Formula & Space group & Case & Method & Remark & Result \\
\hline
alpha-germanium & - & sulfur–fluorine defect pair (S$_{\mathrm{Ge}}$–F$_{\mathrm{i}}$), M$_{tot}$ = 1 μ_B at q = 0, M$_{tot}$ = 0 μ_B at q = -1 & HISS + one-dimensional multiphonon theory with HSE06 coupling & one charge is never the lowest (negative U); it has rearranged away from the named sites; one vibration describes it poorly; from an extrapolated curve; such values missed their lab check badly, and real capture can be far faster & hole capture cross section by direct multiphonon emission at room temperature for the defect in charge state -1 4.6e-16 cm² \\
HfZrO4 & Pc & vacancy of Hf, net spin 1 μB at charge -3 and 0 μB at charge -4 & HSE06 + one-dimensional multiphonon theory & one charge is never the lowest (negative U); the carrier changes its orbital on the way; the host also self-traps holes; from an extrapolated curve; near or past the s-wave limit, so it only shows fast capture; such values missed their lab check badly, and real capture can be far faster & hole capture cross section by direct multiphonon emission at room temperature for the defect in charge state -4 6.9e-14 cm²; hole capture cross section by direct multiphonon emission at 150 K for the defect in charge state -4 1.4e-13 cm²; hole capture cross section by direct multiphonon emission at 450 K for the defect in charge state -4 4.3e-14 cm²; hole capture coefficient C$_{p}$ at room temperature by direct multiphonon capture, initial charge state -4 5.1e-07 cm³/s; thermal activation energy of σ$_{p}$ near 300 K, hole capture by the defect in charge state -4 -0.03 eV \\
4H-silicon carbide & P6$_{3}$mc & nitrogen–vacancy defect pair (NC–VC), hk configuration on C sites, total magnetic moment 1 μ_B for q = +2 and 0 μ_B for q = +1 & r²SCAN + one-dimensional multiphonon theory with HSE06 coupling & a lower electronic state was found; the pair isn't bound at some charges; the carrier changes its orbital on the way; such values missed their lab check badly, and real capture can be far faster & hole capture cross section by direct multiphonon emission at room temperature for the defect in charge state +1 2.4e-18 cm² \\
beta-Ga2O3 & C2/m & F on O's site next to a vacancy of Ga, on the Ga site with 4 O neighbours at a mean 1.84 Å and the O site with 3 Ga neighbours at a mean 1.91 Å, net spin 3 μB at charge +1 and 2 μB at charge 0, in a metastable form at charge +1 & r²SCAN + one-dimensional multiphonon theory with HSE06 coupling & one charge would lose its carrier to a band; the host also self-traps holes; from an extrapolated curve; such values missed their lab check badly, and real capture can be far faster & hole capture cross section by direct multiphonon emission at room temperature for the defect in charge state 0 3.5e-18 cm² \\
rutile tin dioxide & P4$_{2}$/mnm & cadmium-on-tin substitution (CdSn), N↑ − N↓ equivalent to 3 μB at q = +1 and 2 μB at q = 0, higher-lying local minimum at q = 0 & HSE06 + one-dimensional multiphonon theory & such values missed their lab check badly, and real capture can be far faster & hole capture cross section by direct multiphonon emission at room temperature for the defect in charge state 0 1.5e-16 cm²; hole capture cross section by direct multiphonon emission at 150 K for the defect in charge state 0 2.4e-16 cm²; hole capture cross section by direct multiphonon emission at 450 K for the defect in charge state 0 1.1e-16 cm²; hole capture coefficient C$_{p}$ at room temperature by direct multiphonon capture, initial charge state 0 1.5e-09 cm³/s; thermal activation energy of σ$_{p}$ near 300 K, hole capture by the defect in charge state 0 -0.02 eV \\
anatase titanium dioxide & - & vanadium-on-titanium substitution, M$_{tot}$ = 1 μ_B at q = 0, M$_{tot}$ = 2 μ_B at q = -1 & DD-r²SCAN + one-dimensional multiphonon theory with HSE06 coupling & the host also self-traps holes; from an extrapolated curve; other routes probably dominate; depends on where the coupling is taken; such values missed their lab check badly, and real capture can be far faster & hole capture cross section by direct multiphonon emission at room temperature for the defect in charge state -1 1.7e-23 cm² \\
α-quartz silica & P3$_{2}$21 & germanium–vacancy defect pair (GeSi–VO), M$_{tot}$ = 0 μ_B at q = 0, M$_{tot}$ = 1 μ_B at q = -1 & r²SCAN + one-dimensional multiphonon theory with HSE06 coupling & the same atoms are lower as another defect; from an extrapolated curve; such values missed their lab check badly, and real capture can be far faster & electron-capture cross section of the 0 charge state at room temperature, direct multiphonon process 1.7e-18 cm² \\
cubic gallium arsenide & - & sulfur–hydrogen defect pair (S$_{\mathrm{As}}$–H$_{\mathrm{i}}$), N↑ − N↓ equivalent to 0 μB at q = +2 and 1 μB at q = +1, higher-lying local minimum at q = +1 & r²SCAN + one-dimensional multiphonon theory with HSE06 coupling & one charge is never the lowest (negative U); the pair isn't bound at some charges; such values missed their lab check badly, and real capture can be far faster & hole capture cross section by direct multiphonon emission at room temperature for the defect in charge state +1 2.1e-17 cm² \\